## amorphous HfO2 with 6.7 F per nm², reaction F* + HfCl4 → Cl* + HfFCl3 at a full inhibitor layer of aniline (bound by aniline → aniline*; 3.3 per nm²), less one molecule per cell,, 1.19 nm² cell, gas at 10 Pa
transition-state theory on HSE06-D3(BJ)//r2SCAN+rVV10 results
remark: not checked against measurements; one patch of a glass that a learned potential made; the slab has a lower form; with estimated vibrations
log10 of the net turnover frequency in s⁻¹ at 150 °C, neglecting competing reactions: 4.2
log10 of the net turnover frequency in s⁻¹ at 250 °C, neglecting competing reactions: 4.1
log10 of the net turnover frequency in s⁻¹ at 350 °C, neglecting competing reactions: 4.1